First-principles data

a-In–Ga–Zn–O with cation ratio In:Ga:Zn = 3:1:1, In atom (bonded to 6 O; 3.58 Å from the defect) at interstitial H (charge -1; as H on metal; nearest metals In at 1.9 Å, In at 1.9 Å, Ga at 3.2 Å, Ga at 3.3 Å and Ga at 3.3 Å) by HSE06 on r2SCAN geometries (remark: such values missed their lab check, which had only other elements; a learned potential made the glass; usually not the lowest form at this charge) -> QCC C_Q for In-115 231 MHz
a-In–Ga–Zn–O with cation ratio In:Ga:Zn = 1:1:2, In atom (bonded to 4 O; 2.62 Å from the defect) at interstitial H (charge +1; as a hydroxyl; nearest metals Ga at 2.5 Å, In at 2.6 Å, In at 2.7 Å, Ga at 2.9 Å and Zn at 3.0 Å) by LAK on r2SCAN geometries (remark: such values missed their lab check, which had only other elements; a learned potential made the glass) -> QCC C_Q for In-115 -261 MHz
amorphous indium-gallium oxide (2:1 In:Ga), In atom (bonded to 5 O at 2.05 to 2.34 Å), defect-free, quenched sample 4 by r²SCAN (remark: such values missed their lab check, which had only other elements; a learned potential made the glass) -> QCC C_Q for In-115 -339 MHz, EFG asymmetry parameter η 0.88
a-In–Ga–Zn–O with cation ratio In:Ga:Zn = 1:3:6, In atom (bonded to 4 O; 3.96 Å from the defect) at an O vacancy holding two H (charge 0; as two H on metals; the missing O was bonded to 4 Zn; nearest metals Zn at 1.8 Å, Zn at 2.1 Å, Zn at 2.4 Å, Zn at 2.8 Å and Ga at 3.4 Å) by r²SCAN (remark: such values missed their lab check, which had only other elements; a learned potential made the glass) -> QCC C_Q for In-115 -279 MHz, EFG asymmetry parameter η 0.72
amorphous In-Ga-Zn oxide (In:Ga:Zn = 10:1:1), In atom (bonded to 6 O; 3.01 Å from the defect) at interstitial H (charge -1; as H on metal; nearest metals In at 1.8 Å, In at 2.6 Å, In at 2.9 Å, In at 3.0 Å and In at 3.1 Å) by LAK on r2SCAN geometries (remark: such values missed their lab check, which had only other elements; a learned potential made the glass; the structure isn't a minimum in HSE06; usually not the lowest form at this charge) -> QCC C_Q for In-115 221 MHz
amorphous indium-gallium oxide (1:2 In:Ga), In atom (bonded to 4 O and 1 H; to 5 O without the defect; 1.87 Å from the defect) at interstitial H (charge -1; as H on metal; nearest metals Ga at 1.6 Å, In at 1.9 Å, Ga at 2.9 Å, Ga at 3.3 Å and In at 3.6 Å) by HSE06 on r2SCAN geometries (remark: such values missed their lab check, which had only other elements; a learned potential made the glass; usually not the lowest form at this charge) -> QCC C_Q for In-115 226 MHz
amorphous In-Ga-Zn oxide (In:Ga:Zn = 3:2:1), In atom (bonded to 6 O at 2.03 to 2.62 Å), defect-free, quenched sample 6 by HSE06 on r2SCAN geometries (remark: such values missed their lab check, which had only other elements; a learned potential made the glass; the sign means little, as η is near 1) -> QCC C_Q for In-115 -302 MHz
amorphous indium-zinc oxide (1:1 In:Zn), In atom (bonded to 4 O; to 5 O without the defect; 2.65 Å from the defect) at an O vacancy (charge 0; the missing O was bonded to 3 In; nearest metals In at 2.0 Å, In at 2.3 Å, In at 2.6 Å, Zn at 3.2 Å and Zn at 3.3 Å) by LAK on r2SCAN geometries (remark: such values missed their lab check, which had only other elements; a learned potential made the glass; it may ionize in a larger cell) -> QCC C_Q for In-115 -114 MHz
amorphous In-Ga-Zn oxide (In:Ga:Zn = 2:1:3), In atom (with a share of the trapped electrons; neighbours O at 2.13, 2.19, 2.23 and 2.29 Å; nearest metal In at 3.00 Å; 3.57 Å from the defect) at interstitial H (charge -1; as a hydroxyl; nearest metals Zn at 2.3 Å, Zn at 2.4 Å, Ga at 2.7 Å, Zn at 2.9 Å and Ga at 3.0 Å) by HSE06 on r2SCAN geometries (remark: such values missed their lab check, which had only other elements; a learned potential made the glass; it may ionize in a larger cell; metals trap two of the electrons, and in HSE06 such forms are almost never as stable as charge +1; the sign means little, as η is near 1) -> QCC C_Q for In-115 -183 MHz, EFG asymmetry parameter η 0.86
amorphous indium-zinc oxide (5:1 In:Zn), In atom (bonded to 6 O; 2.57 Å from the defect) at an O vacancy (charge +2; the missing O was bonded to 4 In; nearest metals In at 2.4 Å, In at 2.4 Å, In at 2.5 Å, In at 2.6 Å and Zn at 3.7 Å) by r²SCAN (remark: such values missed their lab check, which had only other elements; a learned potential made the glass) -> QCC C_Q for In-115 -158 MHz, EFG asymmetry parameter η 0.85
a-In–Ga–Zn–O with cation ratio In:Ga:Zn = 1:4:1, In atom (bonded to 5 O; 3.41 Å from the defect) at interstitial H (charge -1; as a hydroxyl; nearest metals Zn at 2.4 Å, Ga at 2.5 Å, Zn at 2.6 Å, Ga at 2.6 Å and In at 3.1 Å) by r²SCAN (remark: such values missed their lab check, which had only other elements; a learned potential made the glass; metals trap two of the electrons, and in HSE06 such forms are almost never as stable as charge +1; includes a lasting rearrangement of the glass) -> QCC C_Q for In-115 -200 MHz, EFG asymmetry parameter η 0.63
a-In–Ga–Zn–O with cation ratio In:Ga:Zn = 2:1:2, In atom (bonded to 5 O; 2.57 Å from the defect) at interstitial H (charge -1; as a hydroxyl; nearest metals In at 2.6 Å, Zn at 2.6 Å, Zn at 2.6 Å, In at 2.7 Å and In at 2.8 Å) by LAK on r2SCAN geometries (remark: such values missed their lab check, which had only other elements; a learned potential made the glass; it may ionize in a larger cell; metals trap two of the electrons, and in HSE06 such forms are almost never as stable as charge +1) -> QCC C_Q for In-115 49 MHz
amorphous indium-zinc oxide (2:1 In:Zn), In atom (bonded to 5 O and 1 H; to 6 O without the defect; 2.26 Å from the defect) at an O vacancy holding one H (charge -1; as H on metal; the missing O was bonded to 3 In and 1 Zn; nearest metals In at 1.8 Å, In at 2.3 Å, Zn at 2.7 Å, In at 3.7 Å and In at 3.8 Å) by HSE06 on r2SCAN geometries (remark: such values missed their lab check, which had only other elements; a learned potential made the glass; it may ionize in a larger cell; metals trap two of the electrons, and in HSE06 such forms are almost never as stable as charge +1) -> QCC C_Q for In-115 251 MHz
amorphous In-Ga-Zn oxide (In:Ga:Zn = 5:1:6), In atom (bonded to 6 O at 2.11 to 2.19 Å), defect-free, quenched sample 7 by HSE06 on r2SCAN geometries (remark: such values missed their lab check, which had only other elements; a learned potential made the glass) -> QCC C_Q for In-115 83 MHz
amorphous indium-gallium oxide (1:1 In:Ga), In atom (bonded to 5 O; 2.67 Å from the defect) at an O vacancy holding one H (charge -1; as H on metal; the missing O was bonded to 2 In and 2 Ga; nearest metals Ga at 2.3 Å, In at 2.3 Å, Ga at 2.5 Å, In at 2.7 Å and Ga at 2.8 Å) by LAK on r2SCAN geometries (remark: such values missed their lab check, which had only other elements; a learned potential made the glass; it may ionize in a larger cell; metals trap two of the electrons, and in HSE06 such forms are almost never as stable as charge +1) -> QCC C_Q for In-115 318 MHz
amorphous In-Ga-Zn oxide (In:Ga:Zn = 5:1:3), In atom (bonded to 5 O; 3.94 Å from the defect) at an O vacancy holding one H (charge -1; as H on metal; the missing O was bonded to 4 In; nearest metals In at 1.8 Å, In at 1.9 Å, In at 2.1 Å, In at 2.8 Å and Ga at 3.7 Å) by HSE06 on r2SCAN geometries (remark: such values missed their lab check, which had only other elements; a learned potential made the glass; it may ionize in a larger cell; metals trap two of the electrons, and in HSE06 such forms are almost never as stable as charge +1) -> QCC C_Q for In-115 -334 MHz
amorphous indium-gallium oxide (3:1 In:Ga), In atom (bonded to 6 O; 3.92 Å from the defect) at an O vacancy holding one H (charge +1; as H on metal; the missing O was bonded to 3 In and 1 Ga; nearest metals In at 2.0 Å, In at 2.1 Å, Ga at 2.1 Å, In at 2.7 Å and Ga at 3.7 Å) by LAK on r2SCAN geometries (remark: such values missed their lab check, which had only other elements; a learned potential made the glass; the sign means little, as η is near 1) -> QCC C_Q for In-115 -175 MHz
a-In–Ga–Zn–O with cation ratio In:Ga:Zn = 1:2:1, In atom (bonded to 5 O; to 6 O without the defect; 2.20 Å from the defect) at an O vacancy holding two H (charge +2; as one H on metal and a hydroxyl; the missing O was bonded to 2 In, 1 Ga and 1 Zn; nearest metals Zn at 2.0 Å, In at 2.2 Å, In at 2.3 Å, Ga at 2.5 Å and In at 3.4 Å) by HSE06 on r2SCAN geometries (remark: such values missed their lab check, which had only other elements; a learned potential made the glass) -> QCC C_Q for In-115 233 MHz
amorphous In-Ga-Zn oxide (In:Ga:Zn = 2:3:1), In atom (bonded to 6 O; 2.40 Å from the defect) at interstitial H (charge -1; as a hydroxyl; nearest metals Ga at 2.1 Å, Ga at 2.3 Å, In at 2.4 Å, Zn at 2.7 Å and Zn at 3.2 Å) by HSE06 on r2SCAN geometries (remark: such values missed their lab check, which had only other elements; a learned potential made the glass; the structure isn't a minimum in HSE06; metals trap two of the electrons, and in HSE06 such forms are almost never as stable as charge +1) -> QCC C_Q for In-115 251 MHz
amorphous In2O3, In atom (bonded to 5 O and 1 H; to 5 O without the defect; 2.02 Å from the defect) at an O vacancy holding one H (charge +1; as H on metal; the missing O was bonded to 4 In; nearest metals In at 2.3 Å, In at 2.4 Å, In at 2.5 Å, In at 2.5 Å and In at 3.0 Å) by r²SCAN (remark: such values missed their lab check, which had only other elements; a learned potential made the glass; the sign means little, as η is near 1) -> QCC C_Q for In-115 -97 MHz, EFG asymmetry parameter η 0.92
amorphous indium-zinc oxide (1:2 In:Zn), In atom (bonded to 6 O; 2.58 Å from the defect) at interstitial H (charge +1; as a hydroxyl; nearest metals Zn at 2.2 Å, Zn at 2.5 Å, In at 2.6 Å, In at 2.6 Å and In at 2.8 Å) by HSE06 on r2SCAN geometries (remark: such values missed their lab check, which had only other elements; a learned potential made the glass) -> QCC C_Q for In-115 -68 MHz
a-In–Ga–Zn–O with cation ratio In:Ga:Zn = 4:1:1, In atom (bonded to 5 O at 2.07 to 2.25 Å), defect-free, quenched sample 6 by r²SCAN (remark: such values missed their lab check, which had only other elements; a learned potential made the glass) -> QCC C_Q for In-115 332 MHz, EFG asymmetry parameter η 0.21
amorphous In-Ga-Zn oxide (In:Ga:Zn = 1:1:4), In atom (bonded to 5 O; 3.78 Å from the defect) at an O vacancy holding one H (charge -1; as H on metal; the missing O was bonded to 1 In and 3 Zn; nearest metals Zn at 1.7 Å, Zn at 1.9 Å, Zn at 2.0 Å, In at 2.4 Å and Zn at 3.6 Å) by LAK on r2SCAN geometries (remark: such values missed their lab check, which had only other elements; a learned potential made the glass; it may ionize in a larger cell; metals trap two of the electrons, and in HSE06 such forms are almost never as stable as charge +1; includes a lasting rearrangement of the glass) -> QCC C_Q for In-115 -150 MHz
a-In–Ga–Zn–O with cation ratio In:Ga:Zn = 3:1:2, In atom (bonded to 6 O; to 5 O without the defect; 3.88 Å from the defect) at an O vacancy (charge 0; the missing O was bonded to 4 In; nearest metals In at 2.0 Å, In at 2.1 Å, In at 2.2 Å, In at 2.6 Å and Ga at 3.5 Å) by LAK on r2SCAN geometries (remark: such values missed their lab check, which had only other elements; a learned potential made the glass; includes a lasting rearrangement of the glass) -> QCC C_Q for In-115 -180 MHz